Crystal	Space group	Functional	Result
ScZrFe2	P4/mmm	r2SCAN	Bader volume averaged over Sc sites 11.8 Å^3; Bader volume averaged over Zr sites 14.9 Å^3; Bader volume averaged over Fe sites 20.8 Å^3
TiVInC	P-6m2	r2SCAN	Bader volume averaged over Ti sites 10.0 Å^3; Bader volume averaged over V sites 10.3 Å^3; Bader volume averaged over In sites 23.8 Å^3; Bader volume averaged over C sites 12.5 Å^3
Ti2CuH2	I4/mmm	r2SCAN	Bader volume averaged over Ti sites 10.2 Å^3; Bader volume averaged over Cu sites 18.2 Å^3; Bader volume averaged over H sites 5.7 Å^3
Cs4LaAc3S8	R-3m	r²SCAN+rVV10	Bader volume averaged over Cs sites 38.8 Å^3; Bader volume averaged over La sites 22.1 Å^3; Bader volume averaged over Ac sites 25.3 Å^3; Bader volume averaged over S sites 36.4 Å^3
InO2H	Pnnm	r2SCAN	Bader volume averaged over In sites 11.7 Å^3; Bader volume averaged over O sites 13.1 Å^3; Bader volume averaged over H sites 1.1 Å^3
Hg3TeS2	Cc	r²SCAN+rVV10	Bader volume averaged over Hg sites 26.6 Å^3; Bader volume averaged over Te sites 37.5 Å^3; Bader volume averaged over S sites 26.4 Å^3
YTi3	P63/mmc	r2SCAN	Bader volume averaged over Y sites 18.1 Å^3; Bader volume averaged over Ti sites 21.9 Å^3
CaLa3Ru	Cm	r2SCAN	Bader volume averaged over Ca sites 25.3 Å^3; Bader volume averaged over La sites 40.6 Å^3; Bader volume averaged over Ru sites 34.8 Å^3
C36 HfZn2	-	r2SCAN	Bader volume averaged over Hf sites 16.9 Å^3; Bader volume averaged over Zn sites 15.7 Å^3
Ca2Y3S6	C2/m	r2SCAN	Bader volume averaged over Ca sites 13.4 Å^3; Bader volume averaged over Y sites 14.7 Å^3; Bader volume averaged over S sites 32.0 Å^3
CaIrIn3Ga	Pmma	r2SCAN	Bader volume averaged over Ca sites 15.2 Å^3; Bader volume averaged over Ir sites 24.2 Å^3; Bader volume averaged over In sites 24.1 Å^3; Bader volume averaged over Ga sites 21.1 Å^3
Sc2MoInC	P4/mmm	r2SCAN	Bader volume averaged over Sc sites 11.0 Å^3; Bader volume averaged over Mo sites 20.5 Å^3; Bader volume averaged over In sites 29.5 Å^3; Bader volume averaged over C sites 13.9 Å^3